{"formula": "near-interface N_O in an a-Al2O3/a-InGa3Zn2O8 stack", "case": "at a depth of 5.2 Å in amorphous Al2O3 from interface 1, 4-fold coordinated by Al", "xc": "HISS", "remark": "one site in one model; shallow levels aren't counted; includes a wider rearrangement of the stack; a more oxidized form may be more stable", "stable defect charge at EF − EV = 0, with EV that of a-InGa3Zn2O8 [e]": 5, "stable defect charge for the Fermi level at the bottom of the conduction band of amorphous InGa3Zn2O8 [e]": -1}